{"compound": "cubic intermetallic PtCu", "space_group": "#221", "method": "DFT-r2SCAN", "formation enthalpy [eV per atom]": -0.12}